First-principles data

| Crystal | Symmetry | Theory | net magnetic moment μ [Bohr magnetons per atom] |
|---|---|---|---|
| cubic potassium orthovanadate | P2_13 | r2SCAN+rVV10 | 0.0 |